| compound | symmetry | system | method | result | measured |
|---|---|---|---|---|---|
| Mn₃O₄ | I4₁/amd, no. 141 | - | B3LYP | spin moment at the Mn site 4.04 Bohr magnetons | ordered moment = 3.25 μB (hausmannite, for Mn, 4.7 K, octahedral B' site) |
| CeWO₄Cl | Pc, no. 7 | geometry: r2SCAN+U | r2SCAN0 | computed smallest valence-to-conduction band separation at the same k-point 4.08 eV | - |
| BiPS4 | Ibca | on the r2SCAN+rVV10 structure | G₀W₀@PBE | computed smallest valence-to-conduction band separation at the same k-point 2.34 eV | - |
| fluorite-type SrCl₂ | Fm3̄m, no. 225 | - | r2SCAN+rVV10 | νTO(Γ) 147 cm-1 | zone-centre TO phonon = 141 cm⁻¹ (fluorite, F1u mode, infrared) |